First-principles data

At the DFT (r2SCAN) level, tetragonal ZrFeIr<sub>4</sub> intermetallic (#139) shows a total magnetic moment per atom of 0.00 Bohr magnetons per atom.